Computed values

* first saddle point on the reaction path for Si–O bond rupture by HF in water-solvated Si(OSiH₃)₂F-OSiH₃ (cluster model for SiO₂), 3 further explicit waters, etchant at 1 mol/L, associative path; at this point: Si-F forms and H transfer: ωB97M-V/SMD//B3LYP-D4 Si-O Wiberg bond order (bond to the leaving group) 0.72, intrinsic atomic orbital charge on the central Si 1.96 e, intrinsic atomic orbital charge on the leaving O -1.01 e, Si-F Wiberg bond order (forming bond) 0.20
* first transition state in the aqueous cleavage of the Si-O bond of Si(CH3)2(OH)-OSi(OH)3 (a cluster model of a low-k organosilicate) by water (helped by H3PO4), 3 further explicit waters, etchant at 1 mol/L, associative path; at this point: Si-O forms and H transfer: ωB97M-V/SMD//B3LYP-D4 Si-O Wiberg bond order (bond to the leaving group) 0.41, intrinsic atomic orbital charge on the central Si 1.65 e, intrinsic atomic orbital charge on the leaving O -0.87 e, Si-O Wiberg bond order (forming bond) 0.26
* second intermediate in the aqueous cleavage of the Si-O bond of Si(OH)3-OH by H2O2 (keeping its O-O bond), 3 further explicit waters, etchant at 1 mol/L, associative path; at this point: adduct: ωB97M-V/SMD//B3LYP-D4 Si-O Wiberg bond order (bond to the leaving group) 0.71, intrinsic atomic orbital charge on the central Si 1.88 e, intrinsic atomic orbital charge on the leaving O -0.92 e
* TS1 of Si(OSiH₃)F₂-OSiH₃ + H2O (Si–O scission, H₂SO₄-assisted, aqueous, SiO₂ cluster model), 3 further explicit waters, etchant at 1 mol/L, its parts already together, associative path; at this point: Si-O forms: ωB97M-V/SMD//B3LYP-D4 Si-O Wiberg bond order (bond to the leaving group) 0.75, intrinsic atomic orbital charge on the central Si 2.01 e, intrinsic atomic orbital charge on the leaving O -1.01 e, Si-O Wiberg bond order (forming bond) 0.21
* the first intermediate in the aqueous cleavage of the Si-O bond of Si(OH)3-OSiH3 (a cluster model of SiO2) by water (helped by H2SO4), 3 further explicit waters, etchant at 1 mol/L, its parts already together, associative path; at this point: adduct: ωB97M-V/SMD//B3LYP-D4 Si-O Wiberg bond order (bond to the leaving group) 0.41, intrinsic atomic orbital charge on the central Si 1.89 e, intrinsic atomic orbital charge on the leaving O -0.86 e
* the second transition state in the aqueous cleavage of the Si-O bond of Si-OH at a corner of the cage Si4O6, whose other corners bear H (a cluster model of SiO2) by HF, 3 further explicit waters, etchant at 1 mol/L, associative path; at this point: H transfer: ωB97M-V/SMD//B3LYP-D4 Si-O Wiberg bond order (bond to the leaving group) 0.52, intrinsic atomic orbital charge on the central Si 1.93 e, intrinsic atomic orbital charge on the leaving O -0.76 e
* first intermediate in the aqueous cleavage of the Si-O bond of SiF2-O in the ring SiF2O(SiH2O) (a cluster model of strained SiO2) by HF, 3 further explicit waters, etchant at 1 mol/L, associative path; at this point: adduct: ωB97M-V/SMD//B3LYP-D4 Si-O Wiberg bond order (bond to the leaving group) 0.44, intrinsic atomic orbital charge on the central Si 1.98 e, intrinsic atomic orbital charge on the leaving O -0.97 e
* third transition state in the aqueous cleavage of the Si-O bond of Si(OH)3-OH by NH3, 3 further explicit waters, etchant at 1 mol/L, associative path; at this point: Si-O breaks and H transfer: ωB97M-V/SMD//B3LYP-D4 Si-O Wiberg bond order (bond to the leaving group) 0.36, intrinsic atomic orbital charge on the central Si 1.84 e, intrinsic atomic orbital charge on the leaving O -0.72 e
* second intermediate in the aqueous cleavage of the Si-O bond of Si(OSiH3)(OH)2-OSiH3 (a cluster model of SiO2) by water (helped by NH4⁺), 3 further explicit waters, etchant at 1 mol/L, associative path; at this point: adduct: ωB97M-V/SMD//B3LYP-D4 Si-O Wiberg bond order (bond to the leaving group) 0.48, intrinsic atomic orbital charge on the central Si 1.85 e, intrinsic atomic orbital charge on the leaving O -0.98 e
* third intermediate in the aqueous cleavage of the Si-O bond of Si(OH)F2-OH by acid hydrolysis with H3O⁺, 3 further explicit waters, etchant at 1 mol/L, associative path; at this point: adduct: ωB97M-V/SMD//B3LYP-D4 Si-O Wiberg bond order (bond to the leaving group) 0.39, intrinsic atomic orbital charge on the central Si 2.00 e, intrinsic atomic orbital charge on the leaving O -0.69 e
* intermediate in the aqueous cleavage of the Si-O bond of Si(OSiH3)2(OH)-OSiH3 (a cluster model of SiO2) by water (helped by NH3), 3 further explicit waters, etchant at 1 mol/L, associative path; at this point: adduct: ωB97M-V/SMD//B3LYP-D4 Si-O Wiberg bond order (bond to the leaving group) 0.50, intrinsic atomic orbital charge on the central Si 1.85 e, intrinsic atomic orbital charge on the leaving O -1.02 e
* third intermediate in the aqueous cleavage of the Si-O bond of Si(OSiH3)2(OH)-OSiH3 (a cluster model of SiO2) by HF with HCl, 3 further explicit waters, etchant at 1 mol/L, its parts already together, associative path; at this point: adduct: ωB97M-V/SMD//B3LYP-D4 Si-O Wiberg bond order (bond to the leaving group) 0.34, intrinsic atomic orbital charge on the central Si 1.92 e, intrinsic atomic orbital charge on the leaving O -0.84 e, Si-F Wiberg bond order (new bond) 0.51
* first transition state in the aqueous cleavage of the Si-O bond of Si(OH)2F-OSi(OH)3 (a cluster model of SiO2) by acetic acid, 3 further explicit waters, etchant at 1 mol/L, associative path; at this point: Si-O forms: ωB97M-V/SMD//B3LYP-D4 Si-O Wiberg bond order (bond to the leaving group) 0.72, intrinsic atomic orbital charge on the central Si 1.97 e, intrinsic atomic orbital charge on the leaving O -1.02 e, Si-O Wiberg bond order (forming bond) 0.19
* second transition state in the aqueous cleavage of the Si-O bond of Si(NH2)(OH)2-OSiH3 (a cluster model of silicon oxynitride) by HF2⁻, 3 further explicit waters, etchant at 1 mol/L, associative path; at this point: Si-F forms: ωB97M-V/SMD//B3LYP-D4 Si-O Wiberg bond order (bond to the leaving group) 0.61, intrinsic atomic orbital charge on the central Si 1.90 e, intrinsic atomic orbital charge on the leaving O -1.04 e, Si-F Wiberg bond order (forming bond) 0.08
* the second transition state in the aqueous cleavage of the Si-O bond of SiF2-O in the ring SiF2O(SiH2O)2 (a cluster model of strained SiO2) by HF2⁻, 3 further explicit waters, etchant at 1 mol/L, associative path; at this point: Si-O forms and H transfer: ωB97M-V/SMD//B3LYP-D4 Si-O Wiberg bond order (bond to the leaving group) 0.60, intrinsic atomic orbital charge on the central Si 1.98 e, intrinsic atomic orbital charge on the leaving O -1.00 e, Si-O Wiberg bond order (forming bond) 0.05
* fifth transition state in the aqueous cleavage of the Si-O bond of SiF3-OSi(OH)3 (a cluster model of SiO2) by HO2⁻ (keeping its O-O bond), 3 further explicit waters, etchant at 1 mol/L, associative path; at this point: H transfer: ωB97M-V/SMD//B3LYP-D4 (remark: the vibrations don't confirm a saddle) Si-O Wiberg bond order (bond to the leaving group) 0.46, intrinsic atomic orbital charge on the central Si 1.92 e, intrinsic atomic orbital charge on the leaving O -0.96 e
* first intermediate in the aqueous cleavage of the Si-O bond of Si(OH)2F-OSiH3 (a cluster model of SiO2) by water (helped by NH4⁺), 3 further explicit waters, etchant at 1 mol/L, associative path; at this point: adduct: ωB97M-V/SMD//B3LYP-D4 Si-O Wiberg bond order (bond to the leaving group) 0.69, intrinsic atomic orbital charge on the central Si 1.93 e, intrinsic atomic orbital charge on the leaving O -1.02 e
* the first transition state in the aqueous cleavage of the Si-O bond of Si(OSiH3)2(OH)-OSiH3 (a cluster model of SiO2) by water (helped by H2SO4), 3 further explicit waters, etchant at 1 mol/L, its parts already together, associative path; at this point: Si-O forms: ωB97M-V/SMD//B3LYP-D4 Si-O Wiberg bond order (bond to the leaving group) 0.59, intrinsic atomic orbital charge on the central Si 1.89 e, intrinsic atomic orbital charge on the leaving O -0.99 e, Si-O Wiberg bond order (forming bond) 0.22
* the first transition state in the aqueous cleavage of the Si-O bond of Si(CH2SiH3)(OH)2-OSiH3 (a cluster model of a low-k film or a silane's monolayer) by HF2⁻, 3 further explicit waters, etchant at 1 mol/L, associative path; at this point: Si-F forms and H transfer: ωB97M-V/SMD//B3LYP-D4 Si-O Wiberg bond order (bond to the leaving group) 0.72, intrinsic atomic orbital charge on the central Si 1.82 e, intrinsic atomic orbital charge on the leaving O -1.01 e, Si-F Wiberg bond order (forming bond) 0.15
* first transition state in the aqueous cleavage of the Si-O bond of Si(CH3)2(OH)-OSiH3 (a cluster model of a low-k organosilicate) by water, 3 further explicit waters, in pure water, associative path; at this point: Si-O forms and 2 H transfers: ωB97M-V/SMD//B3LYP-D4 Si-O Wiberg bond order (bond to the leaving group) 0.49, intrinsic atomic orbital charge on the central Si 1.66 e, intrinsic atomic orbital charge on the leaving O -1.05 e, Si-O Wiberg bond order (forming bond) 0.46
* fourth transition state in the aqueous cleavage of the Si-O bond of SiF2-O in the ring SiF2O(SiH2O)3 (a cluster model of SiO2) by F⁻, 3 further explicit waters, etchant at 1 mol/L, associative path; at this point: Si-O breaks: ωB97M-V/SMD//B3LYP-D4 Si-O Wiberg bond order (bond to the leaving group) 0.03, intrinsic atomic orbital charge on the central Si 1.99 e, intrinsic atomic orbital charge on the leaving O -0.92 e
* first transition state in the aqueous cleavage of the Si-O bond of SiF3-OSi(OH)3 (a cluster model of SiO2) by water (helped by H2PO4⁻), 3 further explicit waters, etchant at 1 mol/L, associative path; at this point: Si-O forms: ωB97M-V/SMD//B3LYP-D4 (remark: the vibrations don't confirm a saddle) Si-O Wiberg bond order (bond to the leaving group) 0.77, intrinsic atomic orbital charge on the central Si 2.09 e, intrinsic atomic orbital charge on the leaving O -1.03 e, Si-O Wiberg bond order (forming bond) 0.19
* transition state in the aqueous cleavage of the Si-O bond of Si(CH3)3-OSiH3 (a cluster model of a low-k organosilicate) by HCl, 3 further explicit waters, etchant at 1 mol/L, its parts already together, direct path with no adduct; at this point: Si-Cl forms, Si-O breaks and 2 H transfers: ωB97M-V/SMD//B3LYP-D4 Si-O Wiberg bond order (bond to the leaving group) 0.34, intrinsic atomic orbital charge on the central Si 1.42 e, intrinsic atomic orbital charge on the leaving O -0.85 e, Si-Cl Wiberg bond order (forming bond) 0.36
* second transition state in the aqueous cleavage of the Si-O bond of Si(NH2)(OH)2-OSiH3 (a cluster model of silicon oxynitride) by HF, 3 further explicit waters, etchant at 1 mol/L, associative path; at this point: Si-O forms: ωB97M-V/SMD//B3LYP-D4 Si-O Wiberg bond order (bond to the leaving group) 0.62, intrinsic atomic orbital charge on the central Si 1.90 e, intrinsic atomic orbital charge on the leaving O -1.00 e, Si-O Wiberg bond order (forming bond) 0.04
* second transition state in the aqueous cleavage of the Si-O bond of Si(CH2NH2)(OH)2-OSiH3 (a cluster model of a low-k film or a silane's monolayer) by OH⁻, 3 further explicit waters, etchant at 1 mol/L, associative path; at this point: Si-O breaks: ωB97M-V/SMD//B3LYP-D4 Si-O Wiberg bond order (bond to the leaving group) 0.24, intrinsic atomic orbital charge on the central Si 1.78 e, intrinsic atomic orbital charge on the leaving O -1.05 e
* second transition state in the aqueous cleavage of the Si-O bond of Si(OSiH3)2F-OSiH3 (a cluster model of SiO2) by HF with H3PO4, 3 further explicit waters, etchant at 1 mol/L, its parts already together, associative path; at this point: H transfer: ωB97M-V/SMD//B3LYP-D4 Si-O Wiberg bond order (bond to the leaving group) 0.45, intrinsic atomic orbital charge on the central Si 1.96 e, intrinsic atomic orbital charge on the leaving O -0.90 e
* the first transition state in the aqueous cleavage of the Si-O bond of Si(OSi(OH)3)2F-OSi(OH)3 (a cluster model of SiO2) by water, 3 further explicit waters, in pure water, associative path; at this point: Si-O forms: ωB97M-V/SMD//B3LYP-D4 Si-O Wiberg bond order (bond to the leaving group) 0.64, intrinsic atomic orbital charge on the central Si 1.98 e, intrinsic atomic orbital charge on the leaving O -1.02 e, Si-O Wiberg bond order (forming bond) 0.21
* second transition state for Si–O bond cleavage by aqueous F⁻ in the SiO₂ cluster model Si(OSiH₃)₃-OSiH₃, 3 further explicit waters, etchant at 1 mol/L, associative path; at this point: Si-O breaks: ωB97M-V/SMD//B3LYP-D4 Si-O Wiberg bond order (bond to the leaving group) 0.17, intrinsic atomic orbital charge on the central Si 1.95 e, intrinsic atomic orbital charge on the leaving O -1.03 e
* Si(OH)₃-OSi(OSiH₃)₃ (solvent: water), before reaction begins at the bond denoted by the dash: ωB97M-V/SMD//B3LYP-D4 Si-O Wiberg bond order (bond to the leaving group) 0.70, intrinsic atomic orbital charge on the central Si 1.96 e, intrinsic atomic orbital charge on the leaving O -1.02 e, HOMO energy -11.056 eV, LUMO energy (may be a diffuse state) 0.584 eV
* intermediate in the aqueous cleavage of the Si-O bond of Si(OSiH3)2(CH3)-OSiH3 (a cluster model of a low-k organosilicate) by acid hydrolysis with H3O⁺, 3 further explicit waters, etchant at 1 mol/L, associative path; at this point: adduct: ωB97M-V/SMD//B3LYP-D4 Si-O Wiberg bond order (bond to the leaving group) 0.27, intrinsic atomic orbital charge on the central Si 1.79 e, intrinsic atomic orbital charge on the leaving O -0.85 e
* first transition state (TS1) for HF₂⁻ attack on Si(OH)F₂-OSiH₃ (a cluster representing SiO₂) leading to Si–O bond rupture in water, 6 further explicit waters, etchant at 1 mol/L, associative path; at this point: Si-F forms: ωB97M-V/SMD//B3LYP-D4 Si-O Wiberg bond order (bond to the leaving group) 0.74, intrinsic atomic orbital charge on the central Si 2.01 e, intrinsic atomic orbital charge on the leaving O -1.02 e, Si-F Wiberg bond order (forming bond) 0.17
* the third transition state in the aqueous cleavage of the Si-O bond of SiF3-OB(OH)2 (a cluster model of borosilicate glass) by HF, 3 further explicit waters, etchant at 1 mol/L, associative path; at this point: H transfer: ωB97M-V/SMD//B3LYP-D4 Si-O Wiberg bond order (bond to the leaving group) 0.45, intrinsic atomic orbital charge on the central Si 2.00 e, intrinsic atomic orbital charge on the leaving O -0.76 e